DFT results

Q: What does DFT-LDA give for ZrN (space group P63/mmc)?
A: The shear modulus is 182 GPa and the Young's modulus is 450 GPa.
Experimentally, ZrN (fcc, Fm-3m) has a Young's modulus of 510 GPa. Experimentally, ZrN (rock salt, Fm-3m) has a shear modulus of 153 GPa (average shear modulus).

Task: estimate the HSE result for trigonal Sr9O6N2 (space group No. 162).
Answer: net magnetic moment 0.00 μB/atom